First-principles data

When Ni_C in 4H-carborundum (4H phase, k-type C position, uncharged, defect conc. 1E20/cm3, directional avg.) is calculated with HSE06 (partly with r²SCAN force constants) + T-matrix and Boltzmann transport (remark: the same calculation in r2SCAN missed its lab check; from a small supercell, whose images affect the defect strongly), the κ_lat(200 K) is 171 W/m-K, the κ_lat(400 K) is 96.1 W/m-K and the κ_lat(600 K) is 71.6 W/m-K.